DFT results

With r2SCAN+rVV10, we obtain for a shorted capacitor of polar (Pca21) Hf0.5Zr0.5O2 (111) between Ru(0001) electrodes (6 cation planes thick, ordered alloy, hcp Ru strained to fit the film, abrupt single-domain model, polarization counted from cubic fluorite, with 1 O removed for each outermost cation at its top interface, polarized away from the top interface, at the interface that the polarization points toward) (remark: not checked against measurements) an areal density of contacts from the film's Hf to the electrode's Ru of 13.3 per nm², a shortest length of contacts from the film's Hf to the electrode's Ru of 2.97 Å and a mean length of contacts from the film's Hf to the electrode's Ru of 3.28 Å.